First-principles data

compound, functional, Ti-F distance (reacting bond in the first reactant) [Å], Ti-F Mayer bond order (reacting bond in the first reactant), Hirshfeld charge on the Ti in the first reactant [e], H-H distance (reacting bond in the second reactant) [Å], H-H Mayer bond order (reacting bond in the second reactant)
TiHF3 + H2 → TiH2F2 + HF (gas-phase protonolysis), ωB97X-D3(BJ), 1.75, 0.98, 0.75, 0.76, 1.00